Calculations on La$_{4}$Mg$_{3}$Rh$_{2}$ in P2/m with r2SCAN yield a calculated band gap of 0.00 eV.